Within PET-OMat-S (machine-learned potential), intermetallic Mn$_2$GaAl$_2$Pb [#99] is found to have a bulk elastic modulus of 77 GPa.

Within MACE-MPA-0 (machine-learned potential), intermetallic Fe$_2$PtPd$_9$ [#123] is found to have a bulk elastic modulus of 174 GPa.

Within DFT-PBEsol, cadmium zinc telluride (Cd$_2$ZnTe$_3$) [#119] is found to have a bulk elastic modulus of 44 GPa.

Within SevenNet-l3i5 (machine-learned potential), SnZn3O4 [C2/m] is found to have a bulk elastic modulus of 81 GPa.